DFT-LDA predicts that wurtzite GaN co-doped with Zn (4.17% of cation sites) and Sn (4.17% of cation sites) (stress-free, Ga$_{44}$Zn$_{2}$Sn$_{2}$N$_{48}$ SQS supercell, one configuration, monodomain) (remark: not checked against measurements) has an elastic constant C11 of 355 GPa, an elastic constant C12 of 136 GPa, an elastic constant C13 of 101 GPa, an elastic constant C33 of 394 GPa and an elastic constant C44 of 92 GPa.
r2SCAN+rVV10 predicts that wurtzite GaN alloyed with Gd at 16.7% of the cation sites ((0001) thin film under -1% biaxial strain, one quasirandom Ga$_{40}$Gd$_{8}$N$_{48}$ supercell, monodomain state) (remark: not checked against measurements) has an elastic constant C11 of 293 GPa, an elastic constant C12 of 142 GPa, an elastic constant C13 of 117 GPa, an elastic constant C33 of 304 GPa and an elastic constant C44 of 70 GPa.
GGA-PBEsol gives wurtzite GaN co-doped with Sr (4.17% of cation sites) and Sn (4.17% of cation sites) (stress-free, Ga$_{44}$Sr$_{2}$Sn$_{2}$N$_{48}$ SQS supercell, one configuration, monodomain) (remark: not checked against measurements) an elastic constant C11 of 309 GPa, an elastic constant C12 of 122 GPa, an elastic constant C13 of 95 GPa, an elastic constant C33 of 335 GPa and an elastic constant C44 of 81 GPa.
GGA-PBEsol predicts that wurtzite AlN co-doped with Li (4.17% of cation sites) and Hf (8.33% of cation sites) (stress-free, Al$_{42}$Hf$_{4}$Li$_{2}$N$_{48}$ SQS supercell, one configuration, monodomain) (remark: not checked against measurements) has an elastic constant C11 of 330 GPa, an elastic constant C12 of 132 GPa, an elastic constant C13 of 114 GPa, an elastic constant C33 of 284 GPa and an elastic constant C44 of 100 GPa.
DFT-LDA predicts that Ce-substituted Pca2₁ Hf$_{0.5}$Zr$_{0.5}$O$_{2}$, 12.5% of cation sites (biaxially strained (0%) (111) film, one Hf$_{14}$Zr$_{14}$Ce$_{4}$O$_{64}$ special quasi-random supercell, monodomain state, direction 1 the long axis and direction 3 the polar axis, with P measured from fluorite) (remark: not checked against measurements) has an elastic constant C11 of 384 GPa, an elastic constant C22 of 395 GPa, an elastic constant C33 of 386 GPa, an elastic constant C23 of 145 GPa, an elastic constant C13 of 138 GPa and an elastic constant C12 of 163 GPa.
HSE06 hybrid DFT gives La,W-codoped polar orthorhombic ZrO$_{2}$ (Pca2₁) with 6.25% La and 3.12% W on the cation sites (σ = 0, Zr$_{29}$La$_{2}$WO$_{64}$ SQS (one configuration), monodomain, direction 1 = longest axis, direction 3 = +P defined from the fluorite structure) (remark: not checked against measurements) an elastic constant C11 of 266 GPa, an elastic constant C22 of 360 GPa, an elastic constant C33 of 365 GPa, an elastic constant C23 of 122 GPa, an elastic constant C13 of 82 GPa and an elastic constant C12 of 101 GPa.
r2SCAN meta-GGA predicts that La-substituted polar orthorhombic Hf$_{0.5}$Zr$_{0.5}$O$_{2}$ with La on 6.25% of cation sites and 1.56% of the O sites vacant to compensate it (biaxially strained (-2%) (001) film, one Hf$_{15}$Zr$_{15}$La$_{2}$O$_{63}$ special quasi-random supercell, monodomain state, direction 1 the long axis and direction 3 the polar axis, with P measured from fluorite) (remark: not checked against measurements) has an elastic constant C11 of 403 GPa, an elastic constant C22 of 361 GPa, an elastic constant C33 of 396 GPa, an elastic constant C23 of 144 GPa, an elastic constant C13 of 134 GPa and an elastic constant C12 of 169 GPa.
DFT-LDA gives wurtzite GaN alloyed with B at 25% of the cation sites (stress-free, Ga$_{36}$B$_{12}$N$_{48}$ SQS supercell, one configuration, monodomain) (remark: not checked against measurements) an elastic constant C11 of 436 GPa, an elastic constant C12 of 152 GPa, an elastic constant C13 of 109 GPa, an elastic constant C33 of 432 GPa and an elastic constant C44 of 117 GPa.
r2SCAN meta-GGA predicts that polar o-phase (Pca21) Hf$_{0.5}$Zr$_{0.5}$O$_{2}$ containing uncompensated O vacancies at a site concentration of 1.56% (biaxially strained (+2%) (111) film, one Hf$_{16}$Zr$_{16}$O$_{63}$ special quasi-random supercell, monodomain state, direction 1 the long axis and direction 3 the polar axis, with P measured from fluorite) (remark: not checked against measurements) has an elastic constant C11 of 282 GPa, an elastic constant C22 of 373 GPa, an elastic constant C33 of 365 GPa, an elastic constant C23 of 110 GPa, an elastic constant C13 of 70 GPa and an elastic constant C12 of 98 GPa.
GGA-PBEsol predicts that wurtzite ZnO with Ca on 8.33% of the cation sites ((0001) film at 0% biaxial strain, one quasi-random Zn44Ca4O48 cell, single domain) (remark: not checked against measurements) has an elastic constant C11 of 191 GPa, an elastic constant C12 of 119 GPa, an elastic constant C13 of 107 GPa, an elastic constant C33 of 184 GPa and an elastic constant C44 of 35 GPa.
DFT-LDA gives wurtzite GaN with Ca on 12.5% of the cation sites and Sn on 12.5% of the cation sites (stress-free, one quasi-random Ga36Ca6Sn6N48 cell, single domain) (remark: not checked against measurements) an elastic constant C11 of 282 GPa, an elastic constant C12 of 126 GPa, an elastic constant C13 of 104 GPa, an elastic constant C33 of 284 GPa and an elastic constant C44 of 73 GPa.
r2SCAN meta-GGA gives wurtzite AlN co-doped with Ca (16.7% of cation sites) and Si (16.7% of cation sites) ((0001) thin film under -2% biaxial strain, one quasirandom Al$_{32}$Ca$_{8}$Si$_{8}$N$_{48}$ supercell, monodomain state) (remark: not checked against measurements) an elastic constant C11 of 337 GPa, an elastic constant C12 of 146 GPa, an elastic constant C13 of 99 GPa, an elastic constant C33 of 314 GPa and an elastic constant C44 of 85 GPa.
r2SCAN meta-GGA gives Hf$_{0.5}$Zr$_{0.5}$O$_{2}$ in the polar orthorhombic Pca2_1 structure with La replacing 12.5% and Si replacing 6.25% of the cations, charge-balanced by vacancies on 3.12% of the O sites (σ = 0, Hf$_{13}$Zr$_{13}$La$_{4}$Si$_{2}$O$_{62}$ SQS (one configuration), monodomain, direction 1 = longest axis, direction 3 = +P defined from the fluorite structure) (remark: not checked against measurements; the polar phase is strongly distorted) an elastic constant C11 of 277 GPa, an elastic constant C22 of 294 GPa, an elastic constant C33 of 306 GPa, an elastic constant C23 of 106 GPa, an elastic constant C13 of 103 GPa and an elastic constant C12 of 111 GPa.
GGA-PBEsol gives Mg,Nb-codoped polar orthorhombic ZrO$_{2}$ (Pca2₁) with 3.12% Mg and 6.25% Nb on the cation sites (σ = 0, Zr$_{29}$Nb$_{2}$MgO$_{64}$ SQS (one configuration), monodomain, direction 1 = longest axis, direction 3 = +P defined from the fluorite structure) (remark: not checked against measurements) an elastic constant C11 of 349 GPa, an elastic constant C22 of 366 GPa, an elastic constant C33 of 357 GPa, an elastic constant C23 of 121 GPa, an elastic constant C13 of 104 GPa and an elastic constant C12 of 136 GPa.
r2SCAN+rVV10 predicts that polar orthorhombic (Pca21) HfO2 with La on 6.25% of the cation sites and Ta on 6.25% of the cation sites (stress-free, one quasi-random Hf28La2Ta2O64 cell, single domain, axis 1 the long one and 3 along the polarization as counted from fluorite) (remark: not checked against measurements) has an elastic constant C11 of 372 GPa, an elastic constant C22 of 400 GPa, an elastic constant C33 of 378 GPa, an elastic constant C23 of 135 GPa, an elastic constant C13 of 113 GPa and an elastic constant C12 of 150 GPa.
DFT-LDA predicts that polar orthorhombic (Pca21) ZrO$_{2}$ with Y on 12.5% of the cation sites and compensating vacancies on 3.12% of the O sites, with the dopants filling adjacent cation planes in turn, normal to the polar phase's b axis (0 GPa, relaxed Zr$_{28}$Y$_{4}$O$_{62}$ supercell, single domain, 1-axis on the long axis, 3-axis on the polarization vector as defined from cubic fluorite) (remark: not checked against measurements; the polar phase is strongly distorted) has an elastic constant C11 of 291 GPa, an elastic constant C22 of 403 GPa, an elastic constant C33 of 385 GPa, an elastic constant C23 of 132 GPa, an elastic constant C13 of 85 GPa and an elastic constant C12 of 118 GPa.